According to rev-vdW-DF2, NHNH adsorbed on TiN(100) exposing both N and Ti atoms has a ΔE_ZPE,ads of 0.06 eV, a net charge of the adsorbed species by Bader analysis of -0.72 e, an adsorption-induced work function shift Δφ for a surface area of 1.07 nm² per adsorbate of -0.21 eV and an ω_max of the adsorbate (harmonic) of 3348 cm^-1.